First-principles data

DFT-PBEsol gives Mn5Si [Cmmm] (at 4 GPa) a min. optical phonon freq. at Γ (imag. as negative) of 142.1 cm-1.
DFT-PBEsol predicts that bismuth oxyselenide [#139] has a calculated bandgap of 0.44 eV.
HISS gives Mg6HfO8 [#225] a conduction-band effective mass of 0.39 m_e.
MACE-MPA-0+D3(BJ) (machine-learned potential) gives copper aluminum telluride [#6] (at 0.5 GPa) (remark: without LO-TO splitting) a highest-frequency Γ mode without LO–TO splitting of 311 cm-1.
DFT-r2SCAN gives Fr2CdH4 [I4/mmm] (+5.4% shear strain between [001] and [110]) (remark: without LO-TO splitting) a highest-frequency Γ mode without LO–TO splitting of 1096 cm-1.
When ZnSiAs2 (I-42d) is measured, the hole mobility is 50 cm²/(V s) (chalcopyrite, 298 K) and the hole mobility is 50 cm²/(V s) (chalcopyrite, 4e+14 carriers per cm³, 298 K, p-type, undoped). PBEsol on HSE06 bands + spin-orbit coupling predicts that chalcopyrite ZnSiAs2 [I-42d] (remark: doubtful) has a 300 K hole mobility μp, avg. over crystal directions of 667.6 cm²/(V s), a basal-plane hole mobility at 300 K of 547.1 cm²/(V s) and a hole mobility along the c axis at 300 K of 908.8 cm²/(V s).
MS0 predicts that Mg2Zn2SnPbO8 [#12] has a conduction-band effective mass of 0.26 m_e.
SG4 predicts that InAl2P2As [I-4m2] has a bulk elastic modulus of 77 GPa.
optB88-vdW predicts that AgZnInS3 [#8] has a volume of 23.8 Å3/atom.
HISS gives VWMo2Si8 [#123] a volume of 12.9 Å3/atom.
r2SCAN+D3(BJ)-ATM predicts that La2Pd2PBiO2 [#99] (at 2.5 GPa) has a volume of 18.9 Å3/atom.
DFT-r2SCAN predicts that Ti6In2O [Fm-3m] has a volume of 16.1 Å3/atom.